Calculated properties

K₄HgAs₂ [R3̄m, #166] was studied in an independent-particle absorption spectrum (r2SCAN, shifted to HSE06's gap), where its independent-particle electronic dielectric constant equals 5.50, its polarization-dependent absorption edge shift equals 0.18 eV and its calculated optical absorption edge minus bandgap equals 0.68 eV.
Na4AsH [I41/a] was studied in r2SCAN with independent particles and r2SCAN's gap, where its independent-particle electronic dielectric constant equals 5.97 and its polarization-dependent absorption edge shift equals 0.17 eV.
Within r2SCAN+rVV10 with independent particles and HSE06's gap, RbGeI₃ [R3c, #161] is found to have an independent-particle electronic dielectric constant of 6.65, a polarization-dependent absorption edge shift of 0.14 eV and a linear absorption coefficient at a wavelength of 589 nm of 10.29 per μm.
half-Heusler ScPtSb was studied in r2SCAN+rVV10 with independent particles and r2SCAN+rVV10's gap, where its independent-particle electronic dielectric constant equals 15.99 and its polarization-dependent absorption edge shift equals 0.00 eV.
CaAl₂P₂ [P6₃/mmc, #194] was studied in an independent-particle absorption spectrum (r2SCAN, shifted to HSE06's gap), where its independent-particle electronic dielectric constant equals 8.80, its long-wavelength birefringence in the independent-particle approximation equals 0.083, its static refractive index in the independent-particle approximation equals 2.97, its polarization-dependent absorption edge shift equals 0.17 eV and its calculated optical absorption edge minus bandgap equals 1.64 eV.
Within r2SCAN+rVV10 with independent particles and HSE06's gap, Sr2AgPBr2 [R-3m] is found to have an independent-particle electronic dielectric constant of 5.74, a polarization-dependent absorption edge shift of 1.45 eV, a theoretical maximum solar cell efficiency for a film 500 nm thick of 31.0 % and a linear absorption coefficient at a wavelength of 589 nm of 6.44 per μm.
AgI₃ [P6̄m2, #187] (gap: HSE06, wavelength: 589, thickness: 500) was studied in r2SCAN with independent particles and HSE06's gap, where its independent-particle electronic dielectric constant equals 4.27.
Within r2SCAN with independent particles and HSE06's gap, ReAlSi [P4/nmm, #129] (gap: HSE06, wavelength: 589, thickness: 500) is found to have an independent-particle electronic dielectric constant of 15.61.